With PBEsol, we obtain for Sb2Te5 (Fdd2) (remark: without LO-TO splitting) a highest Γ-point phonon frequency of 177 cm^-1.
Calculations on ordered Hf0.25Zr0.75P (Pm-3m) with PET-OMAD-S (machine-learned potential) yield an E_f of -1.4 eV atom⁻¹.
With r²SCAN, we obtain for BaCa2As2 (P-3m1) a V/N of 33 Å^3/atom.
With PBEsol, we obtain for ScInW2O8 (P-3m1) (at 4 GPa) (remark: without LO-TO splitting) a highest Γ-point phonon frequency of 1023 cm^-1.
With HSE06, we obtain for Hf2VNbN4 (P3m1) (on the lattice of Hf2TaNbN4) an average DOS within approximately ±0.2 eV of the Fermi level of 0.216 states/eV per atom.
Calculations on SrCuTeF (P4/nmm) with r²SCAN yield a static k value of 12.
With PET-MAD-S 1.6 (machine-learned potential), we obtain for Zr2CAs (R3m) a V/N of 16 Å^3/atom.
Calculations on Rb2BiSbO4 (C2) with PBEsol+D3(BJ) yield a calculated minimum direct energy gap of 1.990 eV.